Calculated properties

Crystal	Symmetry	Theory	E_form [eV per atom]	experiment
LiMn(TeO3)2	P21/c	DFT (PBE)	-1.31	-
Y₃SbSe₆	P2₁/m	r2SCAN+D4	-1.65	-
chalcopyrite ZnSnAs2	I-42d	DFT (PBE)	-0.19	formation enthalpy -58.6 kJ/mol
LiLa2P2	P4/nmm	DFT (r2SCAN)	-1.46	-